DFT results

Q: What does r²SCAN+U give for rhombohedral Co2MgSbO6 [R3]?
A: The volume is 10 Å^3/atom.

Q: What does r²SCAN+U give for cubic CeAgCs2I6 [Fm-3m]?
A: The electric field gradient (EFG) Vzz at cesium nuclei is 0.00 ×10²¹ V/m², the electric field gradient (EFG) Vzz at silver nuclei is 0.00 ×10²¹ V/m², the electric field gradient (EFG) Vzz at cerium nuclei is 0.00 ×10²¹ V/m², the electric field gradient (EFG) Vzz at iodine nuclei is 18.2 ×10²¹ V/m², the EFG asymmetry parameter η at the I site is 0.00 and the modulus of the iodine nuclear quadrupole coupling e²Qq/h is 302 MHz.

Task: estimate the r2SCAN result for orthorhombic Mn4Ti3Si4 [Immm].
Answer: mean atoms-in-molecules (AIM) basin volume for Ti 10.5 Å^3, mean atoms-in-molecules (AIM) basin volume for Mn 12.7 Å^3 and mean atoms-in-molecules (AIM) basin volume for Si 17.3 Å^3

Q: What does r2SCAN give for tetragonal Zn5AgZr4 [P4/mmm]?
A: The nearest-neighbour bond length d(Ag–Zn) is 2.74 Å and the nearest-neighbour bond length d(Zr–Zn) is 2.86 Å.